Computed values

Task: estimate the DD-RSH-CAM result for a substitutional arsenic impurity at the germanium site (site 3 of 3) in triclinic CaGe₂O₅ (1 out of 8) (remark: doubtful).
Answer: theoretical maximum bandgap in the neighbourhood of the Fermi energy 2.836 eV